crystal	system	method	remark	result
Si3Ge (space group P-4m2) in which In replaces 2.08% of the Si atoms (7.5×10²⁰ cm⁻³)	ordered alloy, periodic array of neutral dopants, site beside 2 Si and 2 Ge, at the undoped r2SCAN lattice, site symmetry mm2, no spin-orbit coupling	DFT (r2SCAN)	the same calculation in HSE06 missed its lab check; another form is close in energy, and other methods may prefer it	optical effective mass (undoped host with as many holes in rigid bands) 0.344 m_e; unscreened plasma energy (undoped host with as many holes in rigid bands) 1.74 eV
Si3Ge (space group P-4m2) in which Al replaces 0.694% of the Si atoms (2.5×10²⁰ cm⁻³)	ordered alloy, periodic array of neutral dopants, site beside 2 Si and 2 Ge, at the undoped r2SCAN lattice, site symmetry mm2, no spin-orbit coupling	TASK on r²SCAN geometries	the same calculation in HSE06 missed its lab check; another form is close in energy, and other methods may prefer it	optical effective mass (undoped host with as many holes in rigid bands) 0.286 m_e; unscreened plasma energy (undoped host with as many holes in rigid bands) 1.10 eV
niobium-doped 2H-WS2 (P63/mmc) at a doping level of 5.7×10²⁰ atoms/cm³ (3.12% W-site substitution)	non-SOC calculation, bulk layered phase, ordered array of charge-neutral dopants, undoped lattice constants from r2SCAN+rVV10	r²SCAN on r²SCAN+rVV10 geometries	the same calculation in HSE06 missed its lab check	optical effective mass (undoped host with as many holes in rigid bands) 0.765 m_e; unscreened plasma energy (undoped host with as many holes in rigid bands) 1.02 eV
Si (Fd-3m) with Te on 1.85% of the Si sites (9.2×10²⁰ cm⁻³)	periodic array of neutral dopants, at the undoped r2SCAN lattice, no spin-orbit coupling	HSE06 on r²SCAN geometries	this method missed its lab check	optical effective mass (undoped host with as many electrons in rigid bands) 0.359 m_e; unscreened plasma energy (undoped host with as many electrons in rigid bands) 2.65 eV
4H-SiC (P63mc) with Al on 1.56% of the Si sites (7.6×10²⁰ cm⁻³)	periodic array of neutral dopants, site beside 4 C (hexagonal), at the undoped r2SCAN lattice, site symmetry 3m, no spin-orbit coupling	DFT (r2SCAN)	the same calculation in HSE06 missed its lab check; another form is close in energy, and other methods may prefer it	optical effective mass (undoped host with as many holes in rigid bands) 1.10 m_e; unscreened plasma energy (undoped host with as many holes in rigid bands) 0.972 eV
antimony-doped Si3Ge (P-4m2) with [Sb_Ge] = 1.5×10²¹ cm⁻³ (12.5% of that sublattice)	ordered alloy supercell, periodic charge-neutral doping, pristine r2SCAN lattice constants, SOC not included	LAK on r²SCAN geometries	the same calculation in HSE06 missed its lab check	optical effective mass (undoped host with as many electrons in rigid bands) 0.473 m_e; unscreened plasma energy (undoped host with as many electrons in rigid bands) 2.10 eV
heavily doped Si (Fd-3m) with In substituting for 1.56% of the host atoms (7.7×10²⁰ cm⁻³)	periodic dopants in the neutral charge state, lattice vectors of the r2SCAN-relaxed undoped host, spin-orbit effects omitted	TASK on r²SCAN geometries	the same calculation in HSE06 missed its lab check	optical effective mass (undoped host with as many holes in rigid bands) 0.332 m_e; unscreened plasma energy (undoped host with as many holes in rigid bands) 1.79 eV
3C-SiC (F-43m) with Sb on 6.25% of the Si sites (3.0×10²¹ cm⁻³)	periodic array of neutral dopants, at the undoped r2SCAN lattice, no spin-orbit coupling	DFT (r2SCAN)	the same calculation in HSE06 missed its lab check	optical effective mass (undoped host with as many electrons in rigid bands) 0.413 m_e; unscreened plasma energy (undoped host with as many electrons in rigid bands) 3.18 eV
arsenic-doped 2H-WSe2 (P63/mmc) at a doping level of 6.7×10²⁰ atoms/cm³ (2.08% Se-site substitution)	non-SOC calculation, bulk layered phase, ordered array of charge-neutral dopants, undoped lattice constants from r2SCAN+rVV10	TASK on r²SCAN+rVV10 geometries	the same calculation in HSE06 missed its lab check	optical effective mass (undoped host with as many holes in rigid bands) 0.816 m_e; unscreened plasma energy (undoped host with as many holes in rigid bands) 1.07 eV
2H-MoSe2 (P63/mmc) with P on 1.56% of the Se sites (5.0×10²⁰ cm⁻³)	bulk layered crystal, periodic array of neutral dopants, at the undoped r2SCAN+rVV10 lattice, no spin-orbit coupling	TASK on r²SCAN+rVV10 geometries	the same calculation in HSE06 missed its lab check; the sampled k-points may miss some valleys	optical effective mass (undoped host with as many holes in jellium) 0.950 m_e; unscreened plasma energy (undoped host with as many holes in jellium) 0.856 eV
2H-WS2 (P63/mmc) with Ta on 2% of the W sites (3.7×10²⁰ cm⁻³)	bulk layered crystal, periodic array of neutral dopants, at the undoped r2SCAN+rVV10 lattice, no spin-orbit coupling	TASK on r²SCAN+rVV10 geometries	the same calculation in HSE06 missed its lab check	optical effective mass (undoped host with as many holes in rigid bands) 0.686 m_e; unscreened plasma energy (undoped host with as many holes in rigid bands) 0.860 eV
SiGe (F-43m) with Al on 3.12% of the Si sites (7.3×10²⁰ cm⁻³)	ordered alloy, periodic array of neutral dopants, at the undoped r2SCAN lattice, no spin-orbit coupling	LAK on r²SCAN geometries	the same calculation in HSE06 missed its lab check	optical effective mass (undoped host with as many holes in rigid bands) 0.334 m_e; unscreened plasma energy (undoped host with as many holes in rigid bands) 1.74 eV
Si3Ge (P-4m2) with Sb on 3.12% of the Ge sites (3.8×10²⁰ cm⁻³)	ordered alloy, periodic array of neutral dopants, at the undoped r2SCAN lattice, no spin-orbit coupling	TASK on r²SCAN geometries	the same calculation in HSE06 missed its lab check; the sampled k-points may miss some valleys	optical effective mass (undoped host with as many electrons in jellium) 0.431 m_e; unscreened plasma energy (undoped host with as many electrons in jellium) 1.10 eV
Si3Ge (space group P-4m2) in which Te replaces 2.08% of the Si atoms (7.5×10²⁰ cm⁻³)	ordered alloy, periodic array of neutral dopants, site beside 2 Si and 2 Ge, at the undoped r2SCAN lattice, site symmetry mm2, no spin-orbit coupling	LAK on r²SCAN geometries	the same calculation in HSE06 missed its lab check; another form is close in energy, and other methods may prefer it; the sampled k-points may miss some valleys	optical effective mass (undoped host with as many electrons in jellium) 0.474 m_e; unscreened plasma energy (undoped host with as many electrons in jellium) 2.09 eV
arsenic-doped 2H-MoS2 (P63/mmc) at a doping level of 3.7×10²⁰ atoms/cm³ (1% S-site substitution)	non-SOC calculation, bulk layered phase, ordered array of charge-neutral dopants, undoped lattice constants from r2SCAN+rVV10	LAK on r²SCAN+rVV10 geometries	the same calculation in HSE06 missed its lab check	optical effective mass (undoped host with as many holes in rigid bands) 0.780 m_e; unscreened plasma energy (undoped host with as many holes in rigid bands) 0.808 eV
SiGe (F-43m) with B on 3.7% of the Ge sites (8.7×10²⁰ cm⁻³)	ordered alloy, periodic array of neutral dopants, at the undoped r2SCAN lattice, no spin-orbit coupling	DFT (r2SCAN)	the same calculation in HSE06 missed its lab check	optical effective mass (undoped host with as many holes in rigid bands) 0.325 m_e; unscreened plasma energy (undoped host with as many holes in rigid bands) 1.92 eV
vanadium-doped 2H-MoS2 (P63/mmc) at a doping level of 7.7×10²⁰ atoms/cm³ (4.17% Mo-site substitution)	non-SOC calculation, bulk layered phase, ordered array of charge-neutral dopants, undoped lattice constants from r2SCAN+rVV10	HSE06 on r²SCAN+rVV10 geometries	this method missed its lab check	optical effective mass (undoped host with as many holes in rigid bands) 0.802 m_e; unscreened plasma energy (undoped host with as many holes in rigid bands) 1.15 eV
Si3Ge (space group P-4m2) in which In replaces 0.694% of the Si atoms (2.5×10²⁰ cm⁻³)	ordered alloy, periodic array of neutral dopants, site beside 2 Si and 2 Ge, at the undoped r2SCAN lattice, site symmetry mm2, no spin-orbit coupling	LAK on r²SCAN geometries	the same calculation in HSE06 missed its lab check; another form is close in energy, and other methods may prefer it	optical effective mass (undoped host with as many holes in rigid bands) 0.331 m_e; unscreened plasma energy (undoped host with as many holes in rigid bands) 1.02 eV
SiGe (space group F-43m) doped with Sb to 1.5×10²¹ cm⁻³ (6.25% substitution of Si)	ordered alloy supercell, periodic charge-neutral doping, pristine r2SCAN lattice constants, SOC not included	DFT (r2SCAN)	the same calculation in HSE06 missed its lab check	optical effective mass (undoped host with as many electrons in rigid bands) 0.393 m_e; unscreened plasma energy (undoped host with as many electrons in rigid bands) 2.27 eV
niobium-doped 2H-WSe2 (P63/mmc) at a doping level of 3.2×10²⁰ atoms/cm³ (2% W-site substitution)	non-SOC calculation, bulk layered phase, ordered array of charge-neutral dopants, undoped lattice constants from r2SCAN+rVV10	r²SCAN on r²SCAN+rVV10 geometries	the same calculation in HSE06 missed its lab check	optical effective mass (undoped host with as many holes in rigid bands) 0.855 m_e; unscreened plasma energy (undoped host with as many holes in rigid bands) 0.721 eV
hexagonal SiC (4H, P6₃mc) with 1.3×10²¹ P atoms/cm³ occupying 2.78% of the C positions	charge-neutral periodic doping, hexagonal site bonded to 4 silicon atoms, cell fixed to the undoped r2SCAN lattice, dopant site symmetry 3m, no spin-orbit interaction	LAK on r²SCAN geometries	the same calculation in HSE06 missed its lab check; another form is close in energy, and other methods may prefer it	optical effective mass (undoped host with as many electrons in rigid bands) 0.456 m_e; unscreened plasma energy (undoped host with as many electrons in rigid bands) 2.02 eV
SiGe (F-43m) with Al on 0.926% of the Ge sites (2.2×10²⁰ cm⁻³)	ordered alloy, periodic array of neutral dopants, at the undoped r2SCAN lattice, no spin-orbit coupling	TASK on r²SCAN geometries	the same calculation in HSE06 missed its lab check	optical effective mass (undoped host with as many holes in rigid bands) 0.264 m_e; unscreened plasma energy (undoped host with as many holes in rigid bands) 1.07 eV
3C-SiC (F-43m) containing 3.0×10²¹ cm⁻³ of substitutional Sb_C (6.25% of the C sublattice)	periodic dopants in the neutral charge state, lattice vectors of the r2SCAN-relaxed undoped host, spin-orbit effects omitted	LAK on r²SCAN geometries	the same calculation in HSE06 missed its lab check	optical effective mass (undoped host with as many electrons in rigid bands) 0.419 m_e; unscreened plasma energy (undoped host with as many electrons in rigid bands) 3.15 eV
aluminum-doped Si3Ge (P-4m2) with [Al_Ge] = 1.5×10²¹ cm⁻³ (12.5% of that sublattice)	ordered alloy supercell, periodic charge-neutral doping, pristine r2SCAN lattice constants, SOC not included	TASK on r²SCAN geometries	the same calculation in HSE06 missed its lab check	optical effective mass (undoped host with as many holes in rigid bands) 0.344 m_e; unscreened plasma energy (undoped host with as many holes in rigid bands) 2.46 eV